transition-state theory on rev-vdW-DF2//r2SCAN+rVV10 run on bare Ru(0001), reaction imidazole → C3H3N2* + H* (by C-H scission), 1.01 nm² cell, gas at 10 Pa (remark: this method missed its lab check on sticking probabilities; a lower path may exist; assumes that the H is carried off) finished: common logarithm of the net per-site reaction rate in s⁻¹ at 150 °C, competition from other reactions ignored = 4.5, common logarithm of the net per-site reaction rate in s⁻¹ at 250 °C, competition from other reactions ignored = 4.4, common logarithm of the net per-site reaction rate in s⁻¹ at 350 °C, competition from other reactions ignored = 4.4, common logarithm of the net per-site reaction rate in s⁻¹ at 450 °C, competition from other reactions ignored = 4.4
transition-state theory on ωB97M-V//r2SCAN+rVV10 run on a-HfO2 with a surface OH coverage of 6.7 per nm², reaction O-H* + HfCl4 → O-HfCl3* + HCl at a full inhibitor layer of phenylphosphonic acid (bound by PhPO3H2 + OH* → PC6H5O3* + H* + H2O; 3.3 per nm²), less one molecule per cell,, surface cell area 1.19 nm², p = 10 Pa (remark: not checked against measurements; from a constrained structure, not a true saddle; one patch of a glass that a learned potential made; the true top may be higher; with estimated vibrations) finished: common logarithm of the forward reaction rate coefficient (per second, from the adsorbed state) at 250 °C = -0.1
r2SCAN+rVV10 run on a-SiO2 with a surface OH coverage of 4.1 per nm², tris(cyclopentadienyl)lanthanum adsorbed on a full inhibitor layer of (dimethylamino)trimethylsilane (bound by SiMe3(NMe2) + H* → SiC3H9* + C2H7N; 2.8 per nm²), 1.45 nm² supercell (remark: not checked against measurements; one patch of a glass that a learned potential made; the slab has a lower form) finished: non-dissociative adsorption energy (negative if bound) = -0.86 eV
r2SCAN+rVV10 run on bare TiN(100) surface, reaction Ru(EtCp)(NC4H4) → C11H12NRu* + H* (by C-H scission, on the surface's metal atoms; Ru(EtCp)(NC4H4) = (ethylcyclopentadienyl)(pyrrolyl)ruthenium) at a full inhibitor layer of aniline (bound by aniline → C6H6N* + ½ H2; 4.5 per nm²), less one molecule per cell,, 1.78 nm² supercell finished: QTAIM charge of the reacting C atom at the transition state = -0.45 e, QTAIM charge of the reacting H atom at the transition state = 0.41 e
optB88-vdW//r2SCAN+rVV10 run on a-Al2O3 with a surface OH coverage of 7.2 per nm², reaction [C8H18O3P]H* + MoCl5 → [C8H18O3P]MoCl4* + HCl at a full inhibitor layer of octylphosphonic acid (bound by OctPO3H2 → OctPO3H2*; 4.5 per nm²), 1.11 nm² supercell (remark: not checked against measurements; from a constrained structure, not a true saddle; one patch of a glass that a learned potential made; the reference layer relaxed to a lower form; the slab has a lower form) finished: apparent barrier (transition state vs. separated reactants) = 2.01 eV, activation barrier from the adsorbed state = 2.74 eV
r2SCAN+rVV10 run on clean W(110), reaction Hf(MeCp)2Me2 → C14H19Hf* + H* (by C-H scission; Hf(MeCp)2Me2 = dimethylbis(methylcyclopentadienyl)hafnium) at a full inhibitor layer of acetic acid (bound by AcOH → C2H3O2* + ½ H2; 7.4 per nm²), 1.48 nm² supercell (remark: not checked against measurements; from a constrained structure, not a true saddle; the inhibitors move aside, over an unknown barrier) finished: apparent barrier (transition state vs. separated reactants) = 4.39 eV, activation barrier from the adsorbed state = 4.87 eV, shift of the transition-state energy by the inhibitor, inhibited less uninhibited surface, each at its best site = 6.98 eV
HSE06-D3(BJ)//r2SCAN+rVV10 run on wurtzite CoO(0001) with 5.7 bridging OH per nm² (a model of cobalt's native oxide), H2O adsorbed on a full inhibitor layer of butylphosphonic acid (bound by BuPO3H2 → PC4H10O3* + H*; 2.8 per nm²), 1.40 nm² cell (remark: r2SCAN+rVV10 missed its lab check on layers' densities and losses; includes a rearrangement of the surface) finished: non-dissociative adsorption energy (negative if bound) = -0.36 eV
transition-state theory on optB88-vdW//r2SCAN+rVV10 run on bare Cu(111), bis(N,N'-diisopropylacetamidinato)manganese adsorbed, 1.48 nm² cell, gas at 10 Pa (remark: not checked against measurements; crowded by its periodic images; the adsorbed molecule has a nearly broken bond) finished: log10 of the equilibrium fractional coverage of the molecular (non-dissociated) precursor state at 250 °C, ignoring its reactions = 0.0